{"formula": "m-HfO2", "case": "N-for-O substitution (NO), Wyckoff 4e, neighbour shell 3 × Hf + 1 × O, d_avg = 2.19 Å", "xc": "r²SCAN", "QTAIM charge of the N atom with the defect in the +5 charge state [e]": 0.38, "QTAIM charge of the N atom with the defect in the +4 charge state [e]": 0.05, "QTAIM charge of the N atom with the defect in the +2 charge state [e]": -0.58, "QTAIM charge of the N atom with the defect in the 0 charge state [e]": -1.27, "QTAIM charge of the N atom with the defect in the -1 charge state [e]": -1.67}
{"formula": "Dy2O3", "sg": "#206", "case": "interstitial N atom (N_{i})", "xc": "r²SCAN", "remark": "the guest may have taken a host atom's site", "QTAIM charge of the N atom with the defect in the -3 charge state [e]": -1.81}
{"formula": "ceria (CeO2)", "sg": "#225", "case": "interstitial N atom (N_{i})", "xc": "r²SCAN", "QTAIM charge of the N atom with the defect in the +3 charge state [e]": 0.40, "QTAIM charge of the N atom with the defect in the +2 charge state [e]": 0.16, "QTAIM charge of the N atom with the defect in the +1 charge state [e]": -0.08, "QTAIM charge of the N atom with the defect in the -1 charge state [e]": -0.75, "QTAIM charge of the N atom with the defect in the -3 charge state [e]": -1.07}
{"formula": "anatase TiO2", "case": "N-for-O substitution (NO)", "xc": "r²SCAN", "QTAIM charge of the N atom with the defect in the +5 charge state [e]": 0.45, "QTAIM charge of the N atom with the defect in the +4 charge state [e]": 0.14, "QTAIM charge of the N atom with the defect in the -1 charge state [e]": -1.36}
{"formula": "ordered InAs0.25P0.75", "sg": "#215", "case": "interstitial N atom (N_{i}), ordered phase of the alloy", "xc": "r²SCAN+rVV10", "QTAIM charge of the N atom with the defect in the 0 charge state [e]": -1.82}
{"formula": "corundum (Al2O3)", "case": "interstitial N atom (N_{i})", "xc": "r²SCAN", "remark": "the guest may have taken a host atom's site", "QTAIM charge of the N atom with the defect in the -3 charge state [e]": -2.45}
{"formula": "interstitial N in a stack of monoclinic HfO2(001) between Ti3AlC(001) electrodes", "case": "in the electrode's outer plane at interface 1, 7.5×10¹³ per cm²", "xc": "GGA-PBEsol", "remark": "one site in one model", "q_B(N), the net Bader charge [e]": -2.11}
{"formula": "zinc-blende AlP", "case": "N-for-P substitution (NP)", "xc": "r²SCAN", "QTAIM charge of the N atom with the defect in the 0 charge state [e]": -2.43}